Task: estimate the r2SCAN result for HfAuIn in F-43m (remark: signs depend on the cell's orientation).
Answer: linear electrooptic coefficient r41 (electronic only) 2.40 pm/V

Q: What does r2SCAN give for SrAlSiH in P3m1 (remark: signs depend on the cell's orientation)?
A: The linear electrooptic coefficient r33 (electronic only) is -10.4 pm/V, the linear electrooptic coefficient r51 (electronic only) is -1.54 pm/V, the linear electrooptic coefficient r22 (electronic only) is -0.39 pm/V and the linear electrooptic coefficient r13 (electronic only) is -1.24 pm/V.

Q: What does r2SCAN give for KLiN₂H₄S₂O₆ in P2₁ (remark: signs depend on the cell's orientation)?
A: The linear electrooptic coefficient r22 (electronic only) is -0.12 pm/V, the linear electrooptic coefficient r12 (electronic only) is 0.12 pm/V, the linear electrooptic coefficient r52 (electronic only) is 0.13 pm/V, the linear electrooptic coefficient r43 (electronic only) is -0.07 pm/V, the linear electrooptic coefficient r63 (electronic only) is 0.13 pm/V and the linear electrooptic coefficient r61 (electronic only) is 0.12 pm/V.

Q: What does r2SCAN and r2SCAN+rVV10 give for Sr₃SnSe₄ in Pmm2 (remark: signs depend on the cell's orientation)?
A: The linear electrooptic coefficient r51 (electronic only) is 18.2 pm/V, the linear electrooptic coefficient r13 (electronic only) is 16.4 pm/V, the linear electrooptic coefficient r33 (electronic only) is 4.16 pm/V, the linear electrooptic coefficient r42 (electronic only) is 0.42 pm/V and the linear electrooptic coefficient r23 (electronic only) is 0.53 pm/V.

Task: estimate the r2SCAN and r2SCAN+rVV10 result for Sr₂MgSb₂ in Cmc2₁ (remark: signs depend on the cell's orientation).
Answer: linear electrooptic coefficient r23 (electronic only) 0.74 pm/V, linear electrooptic coefficient r42 (electronic only) 0.73 pm/V, linear electrooptic coefficient r51 (electronic only) -0.53 pm/V, linear electrooptic coefficient r33 (electronic only) 0.96 pm/V and linear electrooptic coefficient r13 (electronic only) -0.51 pm/V

Q: What does r2SCAN and r2SCAN+rVV10 give for Se₂O₂F₂ in C2 (remark: signs depend on the cell's orientation)?
A: The linear electrooptic coefficient r12 (electronic only) is 3.39 pm/V, the linear electrooptic coefficient r22 (electronic only) is 3.31 pm/V, the linear electrooptic coefficient r61 (electronic only) is 4.79 pm/V, the linear electrooptic coefficient r32 (electronic only) is -0.22 pm/V, the linear electrooptic coefficient r52 (electronic only) is -1.17 pm/V and the linear electrooptic coefficient r63 (electronic only) is -0.87 pm/V.

Task: estimate the r2SCAN result for MgBe₂Se₃ in Cc (remark: signs depend on the cell's orientation).
Answer: linear electrooptic coefficient r33 (electronic only) 0.50 pm/V, linear electrooptic coefficient r11 (electronic only) -0.48 pm/V, linear electrooptic coefficient r21 (electronic only) 0.44 pm/V, linear electrooptic coefficient r62 (electronic only) 0.45 pm/V, linear electrooptic coefficient r42 (electronic only) -0.33 pm/V and linear electrooptic coefficient r51 (electronic only) -0.32 pm/V

Task: estimate the r2SCAN result for Ga₄As₃P in P-43m (remark: signs depend on the cell's orientation).
Answer: linear electrooptic coefficient r41 (electronic only) 2.80 pm/V

Task: estimate the r2SCAN result for Ba4Nb2WO12 in R3m (remark: signs depend on the cell's orientation).
Answer: linear electrooptic coefficient r22 (electronic only) -0.13 pm/V, linear electrooptic coefficient r33 (electronic only) 0.71 pm/V, linear electrooptic coefficient r51 (electronic only) -0.05 pm/V and linear electrooptic coefficient r13 (electronic only) -0.05 pm/V

Q: What does r2SCAN and r2SCAN+rVV10 give for Cs₃SbO₃ in P2₁3 (remark: signs depend on the cell's orientation)?
A: The linear electrooptic coefficient r41 (electronic only) is 0.08 pm/V.

Task: estimate the r2SCAN result for HfTi2Ni4Sb4 in I-42m (remark: signs depend on the cell's orientation).
Answer: linear electrooptic coefficient r41 (electronic only) 0.65 pm/V and linear electrooptic coefficient r63 (electronic only) 0.64 pm/V

Q: What does r2SCAN give for Sr₂Ga₂SiO₇ in P2₁ (remark: signs depend on the cell's orientation)?
A: The linear electrooptic coefficient r63 (electronic only) is -0.01 pm/V, the linear electrooptic coefficient r52 (electronic only) is -0.01 pm/V, the linear electrooptic coefficient r32 (electronic only) is 0.06 pm/V, the linear electrooptic coefficient r22 (electronic only) is -0.18 pm/V, the linear electrooptic coefficient r41 (electronic only) is -0.01 pm/V and the linear electrooptic coefficient r61 (electronic only) is -0.08 pm/V.

Task: estimate the r2SCAN result for Al₅As₂PSe₃ in Pmm2 (remark: signs depend on the cell's orientation).
Answer: linear electrooptic coefficient r51 (electronic only) 1.48 pm/V, linear electrooptic coefficient r23 (electronic only) -1.67 pm/V, linear electrooptic coefficient r42 (electronic only) -1.66 pm/V, linear electrooptic coefficient r13 (electronic only) 1.47 pm/V and linear electrooptic coefficient r33 (electronic only) 0.43 pm/V

Task: estimate the r2SCAN and r2SCAN+rVV10 result for Ca₄Al₂(CO₃)(OH)₁₂·5H₂O in P1 (remark: signs depend on the cell's orientation).
Answer: linear electrooptic coefficient r53 (electronic only) 0.15 pm/V, linear electrooptic coefficient r11 (electronic only) -0.26 pm/V, linear electrooptic coefficient r61 (electronic only) -0.12 pm/V, linear electrooptic coefficient r12 (electronic only) -0.11 pm/V, linear electrooptic coefficient r52 (electronic only) -0.05 pm/V and linear electrooptic coefficient r22 (electronic only) -0.01 pm/V

Q: What does r2SCAN give for Cd₂BeO₃ in Cmc2₁ (remark: signs depend on the cell's orientation)?
A: The linear electrooptic coefficient r33 (electronic only) is -2.80 pm/V, the linear electrooptic coefficient r13 (electronic only) is 1.13 pm/V, the linear electrooptic coefficient r51 (electronic only) is 1.10 pm/V, the linear electrooptic coefficient r23 (electronic only) is 0.09 pm/V and the linear electrooptic coefficient r42 (electronic only) is 0.09 pm/V.

Q: What does r2SCAN and r2SCAN+rVV10 give for SrAu₂GeSe₂S₂ in C2 (remark: signs depend on the cell's orientation)?
A: The linear electrooptic coefficient r61 (electronic only) is 2.03 pm/V, the linear electrooptic coefficient r43 (electronic only) is -1.26 pm/V, the linear electrooptic coefficient r12 (electronic only) is 1.71 pm/V, the linear electrooptic coefficient r41 (electronic only) is 0.21 pm/V, the linear electrooptic coefficient r63 (electronic only) is 0.02 pm/V and the linear electrooptic coefficient r32 (electronic only) is -0.98 pm/V.